Computed values

| Formula | Space group | Method | Result |
|---|---|---|---|
| LaAlTe₂ | Pm | r²SCAN+rVV10 | electron mass (at 6° from a) 0.28 m_e; electron mass (along b) 0.53 m_e; electron mass (at 6° from the normal to the ab plane) 0.93 m_e |
| CaMgSc4S8 | R3m | HSE06 | calculated least direct gap 3.16 eV; calculated band gap with spin-orbit coupling 3.14 eV |
| MnPd7As2 | I4/mmm | r2SCAN | colour CIELAB (L*) 79; colour CIELAB (a*) 3; colour CIELAB (b*) 2; colour CIELAB (C*) 3 |
| C₅H₁₀CuO₆ | P2₁ | r²SCAN+rVV10 | calculated band gap 1.77 eV |
| Ba₄Cu₂Si₂₁ | Ama2 | r2SCAN | mean Bader charge (Ba) 1.32 e; mean Bader charge (Cu) -0.34 e; mean Bader charge (Si) -0.22 e |
| TlAg₂GaS₄ | I4̄ | r2SCAN | mean Bader charge (Tl) 0.95 e; mean Bader charge (Ag) 0.44 e; mean Bader charge (Ga) 1.32 e; mean Bader charge (S) -0.79 e |
| Tl3Sr2USe6 | C2/m | r²SCAN+rVV10 | mean electron mass 6.50 electron masses |
| BaGa₂Te₂S₂ | Cccm | r²SCAN+rVV10 | nearest neighbours (Ga–S) 2.29 Å; nearest neighbours (Ga–Te) 2.62 Å; nearest neighbours (Ba–S) 3.43 Å |
| Sr₂CoGaN | P4/mmm | r2SCAN | quadrupole coupling size (Co) 33.0 MHz; highest NQR line (Co) 7.07 MHz; field gradient Vzz (Ga) 2.67 ×10²¹ V/m²; field gradient's asymmetry (Ga) 0.00; quadrupole coupling size (Ga) 11.0 MHz; highest NQR line (Ga) 5.52 MHz |
| Ta2V4W5 | P-1 | r2SCAN | width of hyperbolic range 0.00 eV; mean interband ε2 from 800 to 2500 nm 39 |
| K₂CeBr₂Cl₄ | C2/m | r²SCAN+rVV10 | bulk over shear modulus 3.31; longitudinal sound speed 2.49 km/s; transverse sound speed 1.16 km/s; mean sound speed 1.30 km/s; Debye temperature 123 K; minimum lattice thermal conductivity 0.27 W/(m K) |
| Sr₅Ca₃MnFe₇O₂₄ | Cm | r²SCAN+U | field gradient Vzz (Mn) -0.28 ×10²¹ V/m²; field gradient's asymmetry (Mn) 0.64; quadrupole coupling size (Mn) 2.23 MHz; highest NQR line (Mn) 0.626 MHz |